DFT results

According to rev-vdW-DF2, Mo(NtBu)2(NMe2)2 adsorbed on bare TiN(100) (coverage 0.56 per nm², intact) has a shortest N(adsorbate)-Ti(surface) bond length of 1.97 Å.